Formula	Symmetry	Case	Theory	Remark	Result
intermetallic Sc3CoPd2	P4/mmm	-	HSE06	-	formation energy -0.90 eV atom⁻¹
Cu2Ga2SeTe3	C2	-3.6% (001) biaxial strain, out-of-plane dimension fixed	r2SCAN+SOC	-	E_strained − E_unstrained 30.64 meV per atom; average in-plane stress (tensile positive) -5.697 GPa
Zr3MnO (zirconium manganese oxide)	Pm-3m	-	LDA	-	total magnetic moment per atom 0.52 μ_B/atom
BaSrGe2O6	Fm-3m	-	HISS	-	calculated band gap 2.52 eV
AuInSn2	P4/mmm	-	HSE06	doubtful	electronic density of states near the Fermi level (within about 0.2 eV) 0.395 states/eV per atom; mean magnitude of the group velocity on the Fermi surface 10.45 10⁵ m/s
Hf4SiP	I422	-	SevenNet-0 (machine-learned potential)	-	cell volume per atom 18.3 Å³ per atom
intermetallic BaMn2Sn2	I4/mmm	+2.25% shear deformation between [100] and [001]	HISS	-	electronic density of states near the Fermi level (within about 0.2 eV) 0.108 states/eV per atom; maximum spin magnetic moment on a single atom 4.645 μB; E_strained − E_unstrained 1.692 meV per atom; shear stress τ 0.872 GPa
intermetallic ZrTaMo2	Fm-3m	-	MACE-MPA-0 (machine-learned potential)	-	K0 214 GPa
BaCrF6	R-3	-	SevenNet-0 (machine-learned potential)	-	K0 12 GPa
CaAg2GeS4	I222	-	PET-OMat-S (machine-learned potential)	-	K0 30 GPa
Cs2SrCd2S4 (cesium strontium cadmium sulfide)	C2/m	-	LDA	-	conduction-band effective mass 0.26 m₀
BaSnN2 (barium tin nitride)	I-42d	-	PBEsol	-	formation energy -0.39 eV atom⁻¹